Calculations on the bimolecular gas-phase exchange SiHCl3 + Zn(C2H5)2 → SiCl3CH2CH3 + ZnH(C2H5) with ωB97X-D3(BJ) yield a r(Si–C) for the bond formed in the first product of 1.84 Å, a Mayer bond index for the Si-C bond formed in the first product of 1.13, a q_Hirshfeld(Si) in product 1 of 0.36 e, a Zn–H internuclear separation for the new bond in the second-listed product of 1.54 Å, a Mayer bond order of the second product's new zinc–hydrogen bond of 0.94 and a Hirshfeld charge on Zn in the second product of 0.41 e.
Calculations on polar orthorhombic (Pca21) ZrO2 with Sb on 18.8% of the cation sites and compensating vacancies on 4.69% of the O sites (stress-free, one quasi-random Zr26Sb6O61 cell) with r2SCAN+rVV10 (remark: not checked against measurements; uncertain, as one strain is very soft) yield a Hill average of the bulk modulus, KH of 162 GPa and a Hill-averaged shear modulus of 81 GPa.
With r2SCAN+rVV10, we obtain for adsorbed N2H4 on a bare monoclinic ZrO2 (-111) surface (coverage 0.75 per nm², intact) an energy of adsorption, negative when adsorption is favorable of -1.95 eV.
With PBEsol ΔSCF on r2SCAN geometries, we obtain for the complex formed by a N vacancy defect and B substituting for Si in beta-Si3N4 (#176) (charge +2, on the N site with 3 Si at 1.73 Å, atom: Si with 3 N at 1.66 Å, 2.4 Å from the defect) (remark: such values missed their lab check; the frozen core may make Si's shifts 10 to 20% too large) a Si 2p core-level binding energy shift from the defect-free crystal of 1.62 eV.
Calculations on aqueous [SnCl2(OH)2(H2O)2] (octahedral, singlet) with ωB97M-V/SMD//B3LYP-D4 with 12 explicit outer waters yield a combined IAO charge of all outer-sphere H2O molecules of 0.20 e.
With r2SCAN-D4/SMD//B3LYP-D4 with 12 explicit outer waters, we obtain for the aqueous equilibrium [In(H2O)6]³⁺ + C3H6NO2⁻ ⇌ [In(C3H7NO2)(OH)(H2O)4]²⁺ + H2O (ligand, in any protonation state: β-alaninate) (remark: the same calculation in ωB97M-V/SMD missed its lab check; the method's mean absolute error on like measurements is 1.9 log units) a log10 of the association constant at 25 °C of 10.1.
With B2GP-PLYP-D3(BJ)//ωB97X-D3(BJ), we obtain for the gas-phase dissociation AuMe3(PMe3) → AuMe3 + PMe3 (remark: not checked against measurements) a bond strength (BDE, 0 K) of 1.95 eV.
Calculations on CH3CH2OH_ads on tungsten (110) with rev-vdW-DF2 yield a minimum bond length from adsorbed-species oxygen to surface tungsten of 2.22 Å, a r(C–H) within the adsorbate of 1.10 Å, an adsorbate C–C bond length of 1.51 Å, a r(C–O) within the adsorbate of 1.46 Å and a r(O–H) within the adsorbate of 0.98 Å.
With r2SCAN, we obtain for an O atom (bonded to 1 In and 2 Zn; 3.17 Å from the defect) at interstitial H (charge +1; as a hydroxyl; nearest metals Zn at 2.4 Å, In at 2.6 Å, Zn at 2.6 Å, Zn at 2.8 Å and In at 2.9 Å) in low-density amorphous InGaZnO4 (5.24 g/cm³) (remark: such values missed their lab check; a learned potential made the glass) a C_Q(¹⁷O) of 5.21 MHz and an asymmetry ηQ of the quadrupole coupling tensor of 0.30.
Calculations on the gas-phase reaction Sn(iPr)Cl3 → SnHCl3 + propene with PBE0-D3(BJ) (remark: not checked against measurements) yield an enthalpy of activation at 298 K (one step) of 308.7 kJ mol⁻¹ and a single-step entropy of the transition state relative to the reactants at 298 K and 1 bar of -4 J/(mol K).
Calculations on gaseous SiH2(NEt2)2 (name: bis(diethylamino)silane (BDEAS)) with B2GP-PLYP-D3(BJ)//ωB97X-D3(BJ) (remark: not checked against measurements) yield an ionisation energy (vertical) of 7.69 eV and an AIE of 7.46 eV.
Calculations on an H atom (of a hydroxyl; nearest O at 0.977 and 1.77 Å; its O has Zn at 1.99 Å (which has 4 O), Ga at 2.05 Å (5 O), In at 2.24 Å (4 O)) at interstitial H (charge -1; as a hydroxyl; nearest metals Ga at 2.3 Å, In at 2.4 Å, In at 2.4 Å, Zn at 2.5 Å and Ga at 2.5 Å) in amorphous indium gallium zinc oxide with an atomic ratio of In:Ga:Zn = 2:2:1 with r2SCAN (remark: such values missed their lab check, which had only other elements; a learned potential made the glass; it may ionize in a larger cell; metals trap two of the electrons, and in HSE06 such forms are almost never as stable as charge +1) yield a ²H quadrupole coupling constant C_Q of 0.238 MHz and an asymmetry ηQ of the quadrupole coupling tensor of 0.05.
Calculations on orthorhombic Pca2₁ HfO2 ((011) film at 0% biaxial strain, lowest unconstrained path found for polarization reversal in 32 formula units) with HSE06 on r2SCAN+rVV10 geometries yield a computed energy gap (at the transition state) of 6.15 eV.
Calculations on As substituting for Si at the coincidence interface of tetragonal WSi2(110) with Si-terminated 3C-SiC(111) (one solute atom per 0.71 nm², matched at 4:9 surface cells, rotated by 0.2°, SiC strained by -1.7% and -2.5%) with r2SCAN (remark: this method missed its lab check; an idealized interface, with no sites tried inside the SiC; includes a transfer of charge that parted faces wouldn't have) yield a change in ideal work of separation per segregant atom, Rice-Wang thermodynamic model, segregant on the SiC fracture surface (negative if embrittling) of -1.03 eV and an areal change in work of separation caused by the solute (negative if embrittling), solute on the SiC fracture surface of -0.23 J m⁻².
With r2SCAN, we obtain for Pca2_1 ZrO2:(Al,Ge) with 12.5% Al and 6.25% Ge on the cation sublattice and 3.12% charge-compensating V_O on the O sublattice (stress-free, one quasi-random Zr26Al4Ge2O62 cell) (remark: not checked against measurements; the polar phase is strongly distorted) a computed energy gap (counting any defect levels) of 4.16 eV.
Calculations on the reaction OsI4(g) + e⁻ → OsI3⁻(g) + I(g) with CCSD(T)//ωB97X-D3(BJ) (remark: not checked against measurements; a large triples correction) yield an Eth (thermochemical, 0 K) of -1.13 eV.
Calculations on an unsupported 0.69-nm-thick nanosheet with (111) faces, made of TiAl (#123) (indices of the four-atom cell, 3 atomic layers, 300 K, current along [11-2]) with PBEsol on rescaled r2SCAN geometries (remark: not checked against measurements; functionals differ widely on its moments; another spin state competes) yield a G_ball/W of 5.76 G₀/nm, a specific ballistic conductance Gb/A of 0.648 ×10¹⁵ S/m², a ballistic G/A as a fraction of the bulk value of 0.771, an electrical conductivity normalized to the bulk value for the same constant relaxation time of 0.467 and a majority-spin fraction of the ballistic conductance of 50 %.
Calculations on the elementary step CH3NH* → CH3* + NH* on IrAl(110) with mixed Al/Ir termination with RPBE//rev-vdW-DF2 (remark: a lower path, on which other bonds change too, may exist) yield a reaction barrier measured from the adsorbed reactant of 2.11 eV.
Calculations on the gas-phase ion-pair formation e⁻ + Sn(hmds) → Sn⁺ + hmds⁻ + e⁻ (hmds: bis(trimethylsilyl)amido) with B2GP-PLYP-D3(BJ)//ωB97X-D3(BJ) (remark: not checked against measurements) yield an Eth (thermochemical, 0 K) of 7.87 eV.
Calculations on gaseous SiCl3(hmds) (hmds: bis(trimethylsilyl)amido) with PBE0-D3(BJ) yield a μ of 2.88 D, a highest occupied molecular orbital (HOMO) energy of -7.61 eV, a computed HOMO-LUMO separation of 7.19 eV, a zero-point energy (ZPE) of 620.6 kJ mol⁻¹, a standard entropy S° at 298 K of 625 J/(mol K) and a harmonic vibrational frequency of the most intense IR band of 887 cm⁻¹.
Calculations on the reaction Ru(C6H6)(chd) → Ru(chd)* + C6H6* (Ru(C6H6)(chd) = (benzene)(1,3-cyclohexadiene)ruthenium) at a full inhibitor layer of aniline (bound by aniline → C6H6N* + ½ H2; 4.5 per nm²), less one molecule per cell, on clean TiN(100) surface (1.78 nm² cell) with optB88-vdW//r2SCAN+rVV10 (remark: not checked against measurements; from a constrained structure, not a true saddle) yield an ETS − E(separated reactants) of 2.24 eV and an ETS(inhibited) − ETS(uninhibited), each at its best site of 3.22 eV.
With RPBE + Boltzmann transport, we obtain for Ni2B (#140) (remark: the same calculation in r2SCAN missed its lab check) a λa at 295 K, electron mean free path from (ρλ)_a/ρph,a of 8.60 nm, an electron mean free path in the c direction at 295 K, as the ρλ product over the electron-phonon resistivity of 8.46 nm, an electron mean free path along [100], weighted by contribution to the current, at 295 K of 9.72 nm and an electron mean free path along [001], weighted by contribution to the current, at 295 K of 9.67 nm.
Calculations on Li_ad on free-standing ML h-BN with r2SCAN+rVV10 (remark: not checked against measurements) yield a binding energy of the free neutral atom to the sheet (positive if bound) of 0.15 eV.
Calculations on gaseous GeBrI2⁺ (singlet, cation of: bromodiiodogermyl radical) with ωB97X-D3(BJ) yield an ω_harm (mode 1 of 6, numbered by increasing wavenumber) of 71 cm⁻¹, an ω_harm (mode 2 of 6, numbered by increasing wavenumber) of 84 cm⁻¹, an ω_harm (mode 3 of 6, numbered by increasing wavenumber) of 108 cm⁻¹, an ω_harm (mode 4 of 6, numbered by increasing wavenumber) of 212 cm⁻¹, an ω_harm (mode 5 of 6, numbered by increasing wavenumber) of 361 cm⁻¹ and an ω_harm (mode 6 of 6, numbered by increasing wavenumber) of 394 cm⁻¹.